First-principles data

Cu₂PbSiO₆ in R3, No. 146 was studied in PBEsol, where its computed bandgap equals 0.00 eV.
Cs4ZnCl6 in Im-3m (-1.5% uniaxial strain along [001]) was studied in PBE, where its computed bandgap equals 3.94 eV.
cobaltous iodide in P3̄m1, No. 164 was studied in r²SCAN+rVV10, where its computed bandgap equals 0.00 eV.
Within LAK, InGaSb₂ in Cm, No. 8 is found to have a computed bandgap of 0.00 eV. Measurements on Ga0.5In0.5Sb (alloy, F-43m) find a band gap of 0.43 eV.
SnPbGe₂ in P4̄m2, No. 115 was studied in PW91, where its computed bandgap equals 0.00 eV.
Within HSE06@PBE, NaMgAs in P4/nmm (at 2 GPa) is found to have a computed bandgap of 1.98 eV.
Pt3PdSi4 in Pmc21 (-0.5% uniaxial strain along [100]) was studied in PBEsol, where its computed bandgap equals 0.00 eV.
Ba₂LaNbO₆ in C2/m, No. 12 (-3% biaxial strain in the (100) plane) was studied in LDA, where its computed bandgap equals 3.17 eV.